At the DFT-r2SCAN level, hexagonal TiTaFe6 (P-6m2) shows a computed energy gap of 0.00 eV.
At the r2SCAN+rVV10 level, chalcopyrite cadmium tin diarsenide shows a theoretical density of 5.65 g cm⁻³, a decomposition energy ΔE_d (compound minus competing phases) of -52 meV atom⁻¹, a cohesive energy E_c of 2.91 eV atom⁻¹ and a D(E_F) of 0.00 per eV per atom. As measured, CdSnAs2 (I-42d) has a density of 5.72 g/cm³ (chalcopyrite).
According to r2SCAN+rVV10, tetragonal ScVAsSe2 (P4/nmm) has a magnetization M of 0.00 Bohr magnetons per atom.
At the r2SCANh level, cubic Mg3Sb2 (trimagnesium diantimonide) (Ia-3) shows a computed lowest direct bandgap of 2.01 eV, a computed band gap with SOC of 1.80 eV, a theoretical density of 3.58 g cm⁻³ and a decomposition energy ΔE_d (compound minus competing phases) of -127 meV atom⁻¹. Experimentally, Mg3Sb2 (P-3m1) has a band gap of 0.82 eV (0 K) and a density of 4.09 g/cm³.
At the r2SCAN+rVV10 level, tetragonal Cu2HgO4 (P42/mmc) shows a theoretical density of 7.11 g cm⁻³ and a cohesive energy E_c of 3.33 eV atom⁻¹.
At the DFT-r2SCAN level, tetragonal Mn2TiSi(118) (I4/mmm) shows a work function Φ of 4.36 eV.
At the r2SCAN+rVV10 level, orthorhombic NaZnBi (Pnma) shows a shear modulus μ of 18 GPa and a Young's modulus of 46 GPa.
At the PBEsol+DMFT at 300 K with a fixed double counting, paramagnetic level, monoclinic ZrTiCr2Ge2 (P21/m) (double counting: fixed, bands: pbesol, kelvin: 300) shows a DMFT gap in the paramagnetic phase of 0.0 eV, a mass enhancement m*/m from DFT+DMFT of 2.91, a DMFT electronic specific heat coefficient per formula unit of 58.6 mJ/(mol K²), a maximum persistent local moment μ_loc (one Cartesian component, paramagnetic DMFT) of 1.35 Bohr magnetons and a maximum root-mean-square z component of the instantaneous local moment in DMFT of 2.61 Bohr magnetons.